NaBaLaH6 (P3) by r²SCAN with spin–orbit coupling → valence-band spin-splitting energy 0.00 meV, valence-band linear Rashba/Dresselhaus spin-splitting coefficient 0.09 eV Å, spin splitting of the conduction band 11 meV
Ca6As2N (P21/c) by r²SCAN+rVV10 → g(EF) 0.070 per eV per atom
Pt9Si2Sb (P4/mmm), 121Sb Mössbauer parameters by r²SCAN → Sb Mössbauer shift δ (w.r.t. InSb) 0.46 mm/s, electric quadrupole interaction parameter eQV_zz for antimony -2.47 mm/s, electric field gradient Vzz at Sb 5.64 ×10²¹ V/m², asymmetry parameter η of the Sb EFG tensor 0.00
TlCeIn2Cl6 (R3) by r²SCAN+U → 5s orbital population per In atom (occupied states) 1.9, occupied In 5s band center relative to the valence band maximum -2.43 eV, 5p orbital population per In atom (occupied states) 0.7, 3p orbital population per Cl atom (occupied states) 5.4, occupied Cl 3p band center relative to the valence band maximum -3.00 eV
BeAlB (F-43m) by r²SCAN → minimum aluminum–boron bond distance d_min 2.14 Å, minimum beryllium–boron bond distance d_min 2.14 Å
Sr3Au4Zn4 (Immm) by r²SCAN → ε′(633 nm) -11, ε2 at 633 nm 12
Y3Zn9Ge2 (Immm) by r²SCAN → ε′(633 nm) -0.92, ε2 at 633 nm 23
KBaFe2Cl8 (P-1) by r²SCAN+U+rVV10 → cell volume per atom 29 Å^3/atom
CaPt3Ge (P4mm) by r²SCAN → ε′(633 nm) -9.9, ε2 at 633 nm 25
Hf4Cu2In5 (P2/m) by r²SCAN → site-resolved magnetic moment (Cu) 0.05 μ_B
Tl2AgMnCl6 (I4/m) by r²SCAN+U+rVV10 → E_f -1.2 eV atom⁻¹
C18H8BrCl2F3N4 (P-1) by r²SCAN+rVV10 → mean Bader atomic volume of carbon 9.6 Å³, mean Bader atomic volume of hydrogen 6.0 Å³, mean Bader atomic volume of nitrogen 15.9 Å³, mean Bader atomic volume of bromine 35.8 Å³, mean Bader atomic volume of chlorine 30.1 Å³, mean Bader atomic volume of fluorine 15.6 Å³